The (110) surface plane of monoclinic NiRhBi4 (#10) (sites: 1) was studied in RPA, on RPBE's structures, where its OOH adsorption energy E_ads calculated within the random-phase approximation (RPA) equals 3.74 eV.